| Formula | Space group | Theory | Electrons per atom (filled shells, Ba 5p) | Band centre from the Fermi level (filled shells, Ba 5p) [eV] | Electrons per atom (filled shells, Co 3d) | Band centre from the Fermi level (filled shells, Co 3d) [eV] | Electrons per atom (filled shells, Ge 4s) | Band centre from the Fermi level (filled shells, Ge 4s) [eV] |
|---|---|---|---|---|---|---|---|---|
| BaCoGe | C2/m | DFT (r2SCAN) | 6.0 | -13.99 | 7.9 | -2.00 | 1.6 | -8.53 |